Calculated properties

Crystal & Space group & System & Method & Maximum local spin moment [μB] \\
\hline
Sr2CuSeO6 & I4/m & on the lattice of Sr2CuTeO6 & GGA-PBEsol & 0.526 \\
C8H24N6NiO4 & P-1 & - & LDA+U & 1.692 \\
Sr2MnZnO2SeS & P3m1, no. 156 & - & r²SCAN & 4.363 \\
VOF2 (vanadium oxydifluoride) & Imm2, no. 44 & spins parallel & B3LYP & 1.064 \\